Simulation summary

| compound | symmetry | case | method | remark | result |
|---|---|---|---|---|---|
| Ta2NbN3 | P-62c | - | DFT-HSE06 | - | E_form -1.30 eV atom⁻¹ |
| AuRhO2 | P63/mmc | - | DFT-PBEsol | - | bulk modulus 193 GPa |
| BiGaF6 | R-3 | +1% biaxial strain in the (11-20) plane | DFT-HSE06 | without LO-TO splitting | highest optical phonon frequency at Γ 604 cm⁻¹ |
| Ta4TiVN6 | P-6 | - | DFT (LDA) | - | E_form -1.61 eV atom⁻¹ |